Ba5Bi2O2 (P4/mmm) by r2SCAN+rVV10 => E_form -1.93 eV atom⁻¹
La3CBi (Cmmm) by r²SCAN => ρ 7.36 g/cm3, E_compound − E_competing phases 22 meV/atom, atomisation energy per atom 4.98 eV atom⁻¹, electronic density of states at the Fermi level N(E_F) 0.70 per eV per atom